With SevenNet-l3i5 (machine-learned potential), we obtain for Ag8S3O (No. 216) (remark: doubtful: the cell and its end members may not have kept one structure) an energy of mixing from Ag2O and Ag2S in the Pn-3m structure of 47.09 meV/atom.